We ran RPBE on H* on clean Rh(111) (adsorbate loading of 1.01 per nm²) and found that its shortest H_ads–Rh_surf bond distance is 1.85 Å. We ran PBEsol on HSE06 geometries on Cu_Si in α-quartz SiO₂ in P3₂21, no. 154 (charge -1, spin 1, about C2 symmetry, nucleus: Si with 4 O at 1.60 to 1.62 Å, 5.91 Å from the atom with the most spin, mean of 2 alike) and found that its atomic spin population (Voronoi partitioning) is 0.001 electrons. When the ScI₃ + AlH₂ → AlH₂I + ScI₂ reaction with all species adsorbed on Al/Sc-terminated Al₃Sc(111) is calculated with r²SCAN+rVV10//rev-vdW-DF2 (remark: this method puts whole depositions too far uphill), the reaction energy for separately adsorbed reactants and products is 1.07 eV. When a surface Ni atom (bonded to 5 Si, and to Ta of the adsorbate; level with the adsorbate-free surface's top heavy atom) beside intact adsorbed TaCl5 on bare NiSi(010), in the setting Pnma, whose b is the shortest axis (coverage 0.89 per nm²) is calculated with RPBE ΔSCF on r²SCAN+rVV10 geometries (remark: its lab check passed, but had no case like this; the thin slab distorts; the surface is metastable, as it has a lower form; its calibration, in a metal, may not carry over; at best metastable, as a reacted form is lower), the Ni 2p3/2 XPS peak position on a Fermi-referenced binding-energy scale calibrated with one measured line is 853.53 eV. We ran r²SCAN-D4//ωB97X-D3(BJ) on the gas-phase ion-pair dissociation e⁻ + F₃NO → NF₃⁺ + O⁻ + e⁻ (remark: not checked against measurements) and found that its thermochemical threshold at 0 K is 14.07 eV. When an O atom (bonded to 1 In and 2 Ga at 1.84 to 2.50 Å) in amorphous InGaZnO₄ with a low mass density of 5.53 g cm⁻³ (defect-free, melt-quenched sample 6) is calculated with LAK on r²SCAN geometries (remark: such values missed their lab check; a learned potential made the glass; the sign means little, as η is near 1), the ¹⁷O quadrupole coupling C_Q (eQV_zz/h) is -4.61 MHz. We ran B2GP-PLYP-D3(BJ)//ωB97X-D3(BJ) on gaseous ZrF4(OMe2) (name: (dimethyl ether)tetrafluorozirconium) (remark: not checked against measurements) and found that its vertical ionisation energy (VIE) is 11.77 eV and its IE_ad (cation made up of loosely associated fragments) is 10.46 eV. When gaseous ScOCl⁺ (doublet, cation of: chlorooxoscandium) is calculated with ωB97X-D3(BJ), the zero-point energy EZP is 0.086 eV. When the reaction Al(C2H5)(acac)* → Al(acac)* + C2H5* on Al/Co-terminated CoAl(110) (acac: acetylacetonate) is calculated with optB88-vdW//rev-vdW-DF2 (remark: this method puts whole depositions too far uphill; the program warned about an electronic state), the reaction energy for separately adsorbed reactants and products is 0.30 eV. When the etch step (*Si)(*SiH)2SiF + HF(g) + NH3(g) → (*Si)(*SiH)SiF2 + *SiH2 + NH3(g) (HF breaking the Si-Si chain bond, with NH3 as the proton's relay) on slab of Si(110) whose top-layer atoms are each capped with one H (1.25 nm² slab model) is calculated with transition-state theory on HSE06-D3(BJ)//r²SCAN+rVV10 (remark: r2SCAN+rVV10 missed its lab check on barriers), the log10 k (k in s⁻¹, reaction from the adsorbed state, 25 °C) is -11.7, the log10 k (k in s⁻¹, reaction from the adsorbed state, 250 °C) is -1.7 and the log10 k (k in s⁻¹, reaction from the adsorbed state, 600 °C) is 3.7. When Nᵢ in c-BN (net charge +1, electron spin 1, approximately tetragonal D2d symmetry) is calculated with PBEsol on HSE06 geometries (remark: such values missed their lab check; not corrected for spin contamination), the electron spin dipole-dipole part of the fine-structure parameter D is 7338 MHz and the spin-spin ZFS parameter abs(ESS) is 0.00 MHz. When a free-standing 0.61 nm thick (110) film of NiAl in Pm3̄m, no. 221 (3-atomic-layer slab, ordered Cl adsorption on the top side at a coverage of 8.6 × 10¹⁴ atoms/cm²) is calculated with PBEsol on rescaled r²SCAN geometries (remark: this method missed its lab check on elements' work functions), the average work function of the top and bottom surfaces is 4.67 eV. When off-center C on Pd's site in Pd₂Al₃ in P3̄m1, no. 164 is calculated with RPBE + defect scattering theory (remark: not checked against measurements), the Tr(Δρ0)/(3c) (c → 0) is 33.6 μΩ cm per at.%. When Ni5Al3 in Cmmm (0.2 at.% excess Ni, with the a axis shorter than b) is calculated with RPBE + dilute-defect thermodynamics (remark: the same calculation in r2SCAN missed its lab check on diffusion in compounds; a lower path may exist), the total effective barrier to diffusion via V_Al in the a direction at 300 °C, formation and migration included is 3.25 eV, the Ea = E_f + Em for diffusion along [100] mediated by Al antisite-vacancy pairs at 300 °C, effective value is 3.85 eV, the total effective activation energy along a for diffusion by vacancy pairs (divacancies) at 300 °C, formation plus migration is 3.48 eV and the effective activation energy for Al interstitial-mediated diffusion along the a axis at 300 °C (formation + migration) is 4.75 eV. When an interstitial proton bonded to nitrogen at a (112̄0)-oriented 180° domain wall of wurtzite AlN (armchair inversion domain wall, charge state q = +1, areal defect density 1/(107 Å²), flat-wall motion) is calculated with PBEsol on r²SCAN+rVV10 geometries (remark: not checked against measurements; the defect partly reverses its neighbours; uncorrected for its images' field, which can attract the wall), the migration barrier for the domain-wall step through the defect, easier direction is 2.178 eV, the energy barrier for the domain wall to step through the defect in the harder direction is 2.178 eV, the overall energy barrier for the domain wall to pass the defect, easier direction is 2.368 eV and the overall barrier to wall passage through the defect, higher-barrier direction is 2.369 eV. We ran r²SCAN+rVV10 on a vacuum-separated HfO₂ (001) slab containing 6 cation layers and constructed from the monoclinic structure (space group P21/c) (2 added O (peroxo) per side per 26 Å² cell) (remark: not checked against measurements) and found that its bond length averaged over cation layer 1 as counted from each of the two surfaces is 2.102 Å, its bond length averaged over cation layer 2 as counted from each of the two surfaces is 2.120 Å and its bond length averaged over cation layer 3 as counted from each of the two surfaces is 2.122 Å. When Y3SnC in Pm-3m (r2SCAN structure) is calculated with r²SCAN+SOC, the ballistic-limit conductance per cross-sectional area, current crossing the (001) plane is 0.353 ×10¹⁵ S/m², the ballistic-limit conductance per cross-sectional area, current crossing the (110) plane is 0.324 ×10¹⁵ S/m² and the ballistic-limit conductance per cross-sectional area, current crossing the (111) plane is 0.319 ×10¹⁵ S/m². When Pb on Mo's site at the coherent twin boundary on (112) in Mo in Im3̄m, no. 229 is calculated with r2SCAN (remark: not checked against measurements), the E_seg at the site nearest the fault plane, negative for binding is -0.356 eV and the segregation energy at the lowest-energy site near the fault (negative = bound) is -0.360 eV. We ran rev-vdW-DF2//r²SCAN+rVV10 on the reaction Mo(C6H6)2 → Mo(C6H6)* + C6H6 at a full inhibitor layer of acetic acid (bound by AcOH + NH2* → C2H3O2* + NH3; 4.3 per nm²) on amorphous Si₃N₄ with 4.3×10¹⁴ cm⁻² NH₂ and 4.3×10¹⁴ cm⁻² NH (slab cell with a surface area of 1.16 nm²) (remark: not checked against measurements; a structure isn't fully relaxed; its edge-sharing tetrahedra may be unusually reactive; one patch of a glass that a learned potential made; the slab has a lower form) and found that its overall reaction energy, separated reactants to separated products is 1.33 eV. When an F atom (bonded to Ru of the surface) of intact adsorbed ClF3 on Ru(0001), with a quarter layer of O in hcp hollows (2×2) (coverage 0.99 per nm²) is calculated with RPBE ΔSCF on r²SCAN+rVV10 geometries (remark: its lab check passed, but had no case like this; partly dissociated, with a bond stretched by over 18%; at best metastable, as a reacted form is lower), the F 1s XPS peak position on a Fermi-referenced binding-energy scale calibrated with one measured line is 682.64 eV. We ran ωB97M-V/SMD//B3LYP-D4 with no outer waters on YF₂(H₂O)₆⁺ (aq) (triangular dodecahedron, spin multiplicity 1) and found that its E(HOMO) is -11.862 eV, its E(LUMO) (may correspond to a diffuse state) is 0.407 eV, its solvation energy ΔE_solv in implicit solvent is -444.6 kJ/mol and its electric dipole moment with respect to the center of mass is 15.08 D. When diffusion of the Co vacancy in bulk CoSi2 is calculated with r²SCAN+rVV10 (remark: the same calculation in r2SCAN missed its lab check), the migration energy (Em) is 2.66 eV. When the reaction Ru(acac)2(CO)2* → Ru(acac)2(CO)* + CO* on Al-terminated RuAl(100) precovered with 1.9 acac per nm² (1.61 nm² cell, acac: acetylacetonate) is calculated with rev-vdW-DF2 (remark: this method missed its lab check on clean surfaces' barriers; the barrier may be too high, as the path starts above the reactants' lowest state; the saddle has no imaginary mode on a rigid slab; any barrier to entering the layer is left out), the transition-state energy relative to the gas-phase reactant is -1.79 eV. When the initial uptake of MoO2Cl2 after the inhibitor acetylacetone (enol) (100 Pa; a full layer wherever it stays) on amorphous WO₃ (a proxy for native W oxide) versus amorphous HfO₂ at OH surface densities of 4.1 and 6.7 nm⁻² respectively (gas-phase precursor at a pressure of 10 Pa) is calculated with transition-state theory on HSE06-D3(BJ)//r²SCAN+rVV10 (no better than guessing on published processes) (remark: r2SCAN+rVV10 missed its lab check on sticking probabilities; first steps on ideal surfaces, not a film's selectivity; one patch of a glass that a learned potential made; the limits are for a further step that takes 1 s or no time; this approach missed its lab check on selectivity; uptake on HfO2 is rough; uptake on oxidised W is rough), the log₁₀ of uptake rate on oxidized W over HfO₂ (lower limit, 250 °C) is 4.8 and the upper end of the estimated range of log10 of the oxidized W to HfO₂ uptake rate ratio at 250 °C is 6.6.